First-principles data

r2SCAN+U+rVV10 predicts that Tl<sub>2</sub>MnBr<sub>4</sub>Cl (space group P4/mmm) has a site moments (Mn) of 4.02 μB and a site moments (Br) of -0.07 μB.
r2SCAN meta-GGA gives Y<sub>2</sub>HfNi<sub>9</sub> (space group R-3m) a site moments (Y) of -0.04 μB and a site moments (Hf) of -0.07 μB.
r2SCAN meta-GGA predicts that WCoPt<sub>6</sub> (space group C2/m) has a site moments (W) of -0.08 μB and a site moments (Co) of 2.26 μB.
r2SCAN+U predicts that CoFe<sub>2</sub>PaO<sub>6</sub> (space group Pc) has a site moments (Co) of 2.58 μB.
r2SCAN+U gives NaV<sub>2</sub>Cl<sub>6</sub> (space group C2/m) a site moments (V) of 2.15 μB.
r2SCAN meta-GGA predicts that GdZr2F11 (space group Ibam) has a site moments (Gd) of 6.88 μB.
r2SCAN+U predicts that MnCr<sub>3</sub>(PO<sub>4</sub>)<sub>4</sub> (space group Pm) has a site moments (Mn) of 3.29 μB.
r2SCAN+rVV10 predicts that Rb<sub>2</sub>CrU<sub>2</sub>S<sub>6</sub> (space group C2/m) has a site moments (Cr) of 3.34 μB and a site moments (U) of 2.00 μB.
r2SCAN meta-GGA gives ScMnCuSi<sub>2</sub> (space group I-4m2) a site moments (Sc) of 0.09 μB, a site moments (Mn) of 3.07 μB, a site moments (Cu) of 0.04 μB and a site moments (Si) of -0.05 μB.
r2SCAN meta-GGA predicts that Ta<sub>2</sub>VSi<sub>2</sub> (space group P4/mbm) has a site moments (Ta) of -0.05 μB and a site moments (V) of 0.85 μB.
r2SCAN meta-GGA predicts that Ba<sub>2</sub>Ag<sub>3</sub>Al (space group Fmmm) has a site moments (Al) of 0.07 μB.
r2SCAN meta-GGA gives Ra<sub>2</sub>CmF<sub>8</sub> (space group C2/m) a site moments (Cm) of 5.56 μB.
r2SCAN+U gives Ni3CoF8 (space group C222) a site moments (Co) of 2.64 μB.
r2SCAN meta-GGA gives W2CoPt8 (space group C2/m) a site moments (Co) of 2.22 μB.
r2SCAN meta-GGA gives Ca5LaIn3 (space group P63/mcm) a site moments (La) of 0.21 μB and a site moments (In) of 0.05 μB.
r2SCAN meta-GGA gives Ba2LaRhO6 (space group Fm-3m) a site moments (Rh) of 0.97 μB and a site moments (O) of 0.12 μB.
r2SCAN meta-GGA gives ZnAlF<sub>6</sub> (space group R-3) a site moments (Zn) of 0.23 μB and a site moments (F) of 0.13 μB.
r2SCAN meta-GGA gives Hf<sub>3</sub>Zr<sub>2</sub>Co<sub>2</sub> (space group C2/m) a site moments (Zr) of 0.04 μB and a site moments (Co) of 0.79 μB.
r2SCAN meta-GGA gives YTiSi (space group Pnma) a site moments (Y) of 0.18 μB, a site moments (Ti) of 1.02 μB and a site moments (Si) of -0.06 μB.
r2SCAN meta-GGA gives FeRh3Ga2 (space group P4/mmm) a site moments (Fe) of 3.41 μB.
r2SCAN meta-GGA gives TaMnNi<sub>14</sub> (space group P4/mmm) a site moments (Ta) of -0.16 μB and a site moments (Mn) of 3.65 μB.
r2SCAN+U predicts that LiUCl5 (space group C2/c) has a site moments (U) of 1.87 μB.
r2SCAN meta-GGA predicts that MnSb<sub>3</sub> (space group Pnma) has a site moments (Mn) of 3.86 μB.
r2SCAN meta-GGA predicts that Fe2Ni3Pd3 (space group Pmmm) has a site moments (Fe) of 3.39 μB.